DFT results

Within SevenNet-0 (machine-learned potential), OF2 (Fm-3m) (remark: doubtful: it includes the strain energy of another functional's geometry) is found to have an energy relative to the Pnma phase of 932.2 meV per atom.